Computed values

* BaLa5P6 (space group C2/m, no. 12): r2SCAN+rVV10 unscreened plasma energy of free electrons 2.44 eV, least unscreened plasma energy over polarisations 2.32 eV, lowest plasmon 11.35 eV, sunlight absorbed by an opaque piece 69 %, daylight through a 10 nm film 55 %, width of hyperbolic range 0.00 eV
* Ti3RhP2 (space group P-4m2): r2SCAN meta-GGA unscreened plasma energy of free electrons 2.37 eV, least unscreened plasma energy over polarisations 1.95 eV, lowest plasmon 19.26 eV, sunlight absorbed by an opaque piece 42 %, daylight through a 10 nm film 19 %, width of hyperbolic range 0.00 eV